DFT results

With optB88-vdW//r2SCAN+rVV10, we obtain for the reaction O-H* + MoO2Cl2 → O-MoO2Cl* + HCl on hydroxylated rutile-type SnO<sub>2</sub>(110) with 4.7 μ1-OH and 4.7 μ2-OH per nm² (1.29 nm² of surface per supercell) (remark: r2SCAN+rVV10 missed its lab check on barriers; sensitive to the slab's thickness) an activation barrier relative to the adsorbed state of 0.72 eV and an E<sub>TS</sub> − E(separated reactants) of -0.14 eV.
With optB88-vdW//r2SCAN+rVV10, we obtain for the reaction Mo(cht)(CO)2* + H2 → Mo(cht)(CO)(H2)* + CO on amorphous Ta<sub>2</sub>O<sub>5</sub> with 4.7 OH/nm² after Mo(cht)(CO)<sub>3</sub> → Mo(cht)(CO)<sub>2</sub>* + CO (1.27 nm² of surface per supercell) (remark: not checked against measurements; one patch of a glass that a learned potential made; the ligand could probably leave far faster unaided; the slab has a lower form) an activation barrier relative to the adsorbed state of 1.78 eV and an E<sub>TS</sub> − E(separated reactants) of 1.65 eV.
With rev-vdW-DF2//r2SCAN+rVV10, we obtain for the reaction Hf(MeCp)2Me(OMe) → Hf(MeCp)2Me* + OMe* (Hf(MeCp)2Me(OMe) = methoxo(methyl)bis(methylcyclopentadienyl)hafnium) on Ru(0001) with a (2×2) overlayer of 0.25 ML O in hcp hollow sites (1.01 nm² of surface per supercell) (remark: r2SCAN+rVV10 missed its lab check on barriers; a lower path may exist; crowded by its periodic images) an activation barrier relative to the adsorbed state of 0.62 eV and an E<sub>TS</sub> − E(separated reactants) of -0.69 eV.
With r2SCAN+rVV10, we obtain for the reaction Ru(EtCp)2 → Ru(EtCp)* + EtCp* (Ru(EtCp)2 = bis(ethylcyclopentadienyl)ruthenium) on Co(0001)-(1×1)-H with H in fcc sites (0.84 nm² of surface per supercell) (remark: this method missed its lab check on barriers; a higher saddle may lie on the way; an unconfirmed saddle; crowded by its periodic images) an activation barrier relative to the adsorbed state of 2.22 eV.
Calculations on the reaction Ru(EtCp)* + H2 → RuH* + EtCpH on Si(100)-(2×1), with one H on each dimer atom, carrying the product of Si-H* + Ru(EtCp)(dmpd) → Si-Ru(EtCp)* + Hdmpd (1.18 nm² cell) with optB88-vdW//r2SCAN+rVV10 (remark: not checked against measurements; the reference surface relaxed to a lower form; the saddle may be that of another motion) yield an activation barrier relative to the adsorbed state of 0.45 eV, an E<sub>TS</sub> − E(separated reactants) of 0.15 eV and a max ΔE‡ from a minimum on the path of 1.01 eV.
Calculations on the reaction Ru(dmbd)(CO)3 → RuC9H10O3* (in which the surface's O-H bond parts; Ru(dmbd)(CO)3 = tricarbonyl(2,3-dimethylbutadiene)ruthenium) on hydroxylated monoclinic HfO<sub>2</sub>(-111) surface with 2.3 terminal and 2.3 bridging OH groups per nm² (1.31 nm² of surface per supercell) with optB88-vdW//r2SCAN+rVV10 (remark: r2SCAN+rVV10 missed its lab check on barriers) yield an activation barrier relative to the adsorbed state of 0.81 eV and an E<sub>TS</sub> − E(separated reactants) of -0.28 eV.
With optB88-vdW//r2SCAN+rVV10, we obtain for the reaction MoF5* + H2 → MoHF4* + HF on TiN(111) whose next N layer is entirely O, with one O in three carrying H, and with the surface product of O-H* + MoF<sub>6</sub> → O-MoF<sub>5</sub>* + HF (0.93 nm² of surface per supercell) (remark: not checked against measurements) an activation barrier relative to the adsorbed state of 1.61 eV, an E<sub>TS</sub> − E(separated reactants) of 1.48 eV, an energy of the adsorbed products relative to the separated reactants of 1.06 eV, a reaction energy to the fully separated products, referenced to the separated reactants of 1.16 eV and a gaseous product desorption energy of 0.10 eV.
Calculations on the reaction Si-H* + Ru(tmm)(CO)3 → Si-Ru(CO)3(tmm·H)* (Ru(tmm)(CO)3 = tricarbonyl(trimethylenemethane)ruthenium) on hydrogen-terminated 4H-SiC(0001) surface with one H bonded to each topmost Si (0.98 nm² of surface per supercell) with optB88-vdW//r2SCAN+rVV10 (remark: r2SCAN+rVV10 missed its lab check on barriers; on the hexagonally stacked one of this polytype's two terraces) yield an activation barrier relative to the adsorbed state of 2.08 eV and an E<sub>TS</sub> − E(separated reactants) of 1.62 eV.